At the r2SCAN meta-GGA level, Mg at a Σ = 13 (314̄0)[0001] symmetric tilt GB in hexagonal close-packed Ru (substitutional at the most open Ru site, one solute per 0.83 nm²) (remark: this method missed its lab check) shows a segregation energy ΔE_seg from a bulk Ru substitutional site (negative if bound) of -1.30 eV.
According to RPBE, Au at the coincidence interface of Ru(0001) with O-terminated α-quartz SiO2(0001) (one solute atom per 0.82 nm², matched at 13:4 surface cells, rotated by 13.9°, SiO2 strained by -0.9% and -0.9%) (remark: not checked against measurements; an idealized interface, with no sites tried inside the SiO2) has an energy change on moving the solute from a substitutional site in bulk Ru to the most stable segregation site of -0.99 eV.
According to r2SCAN meta-GGA, Mo segregated to the coincidence interface between Ru(0001) and N-terminated TaN(0001) in the WC structure (substitutional at the Ru site under greatest compression, 1.01 nm² per solute, 16:13 supercell matching, rotation 13.9°, in-plane strain in TaN of 2.2% and 2.2%) (remark: not checked against measurements; an idealized interface, with no sites tried inside the TaN) has a segregation energy ΔE_seg from a bulk Ru substitutional site (negative if bound) of -0.74 eV.
According to DFT (PBEsol), In impurity at the coincidence-matched Ru(0001)/Ta(110) (bcc) heterointerface (solute coverage 1 atom per 0.76 nm², 6:5 coincidence cell, 19.5° rotation, Ta strained 0.2% and -1.8%) (remark: not checked against measurements; an idealized interface, with no sites tried inside the Ta) has an energy change on moving the solute from a substitutional site in bulk Ru to the most stable segregation site of -0.50 eV.
At the r2SCAN+rVV10 level, Cl at the Ru(0001)/bilayer graphene coincidence interface (solute on the most open Ru site, 0.82 nm² per solute atom, 13:16 surface-cell match, 13.9° rotation, graphene strain -1% and -1%) (remark: not checked against measurements; an idealized interface, with no sites tried inside the graphene) shows a segregation energy ΔE_seg from a bulk Ru substitutional site (negative if bound) of -3.10 eV.
According to r2SCAN meta-GGA, Ge at the coincidence interface of Ru(0001) with Si-terminated 3C-SiC(111) (substituting on the most compressed Ru site, one solute atom per 0.76 nm², matched at 4:3 surface cells, rotated by 30°, SiC strained by 1.4% and 1.4%) (remark: not checked against measurements; an idealized interface, with no sites tried inside the SiC) has a segregation energy ΔE_seg from a bulk Ru substitutional site (negative if bound) of 0.12 eV.
According to r2SCAN meta-GGA, Cl at the coincidence-site-lattice interface Ru(0001)/β-Si₃N₄(0001) (one solute per 1.58 nm² of interface, lattice-matched at 25:3 surface cells with a 30° twist, mismatch strain of 2.6% and 2.6% taken up by Si₃N₄) (remark: not checked against measurements; an idealized interface, with no sites tried inside the Si3N4) has an energy change on moving the solute from a substitutional site in bulk Ru to the most stable segregation site of -3.33 eV.
According to r2SCAN meta-GGA, zinc segregated at the Ru(0001)∥N-terminated wz-AlN(0001̄) coincidence interface (one solute per 0.76 nm² of interface, lattice-matched at 4:3 surface cells with a 30° twist, mismatch strain of 0.5% and 0.5% taken up by AlN) (remark: not checked against measurements; an idealized interface, with no sites tried inside the AlN) has an energy change on moving the solute from a substitutional site in bulk Ru to the most stable segregation site of -0.82 eV.